First-principles data

formula & system & theory & remark & result \\
\hline
amorphous SiO₂ after drying, with 1.4 free OH/nm² and exposed, strained Si centers & Cl atom (in AlCl2; bonded to Al; accepting an H bond from O) of reacted AlCl3 (split into AlCl2 (on O) and Cl (on Si)), surface coverage 0.69 nm⁻² & PBEsol ΔSCF on r2SCAN+rVV10 geometries & its lab check passed, but had no case like this; one small patch, and a learned potential made the glass; the surface is metastable, as it has a lower form; other products may be lower & EB(Cl 2p3/2) (adsorbate-free surface E_vac = 0, calibrated to one experimental line) 205.14 eV \\
uncovered (0001) face of ruthenium & Cl atom (bonded to Nb, and to 2 Ru of the surface; one of 2 alike) of intact adsorbed NbCl5, surface coverage 0.99 nm⁻² & PBEsol ΔSCF on r2SCAN+rVV10 geometries & its lab check passed, but had no case like this & Cl 2p3/2 core-level binding energy relative to EF (calibrated against one experimental peak) 198.94 eV \\
Si(100)-(2×1), with one H on each dimer atom & Cl atom (in Cl3Sn; bonded to Sn; one of 3 alike) of reacted SnCl4 (split into Cl3Sn (on Si) and Cl (on Si)), coverage 0.85 per nm² & HSE06 ΔSCF on r2SCAN+rVV10 geometries & its lab check passed, but had no case like this; other products may be lower & EB(Cl 2p3/2) (adsorbate-free surface E_vac = 0, calibrated to one experimental line) 203.34 eV \\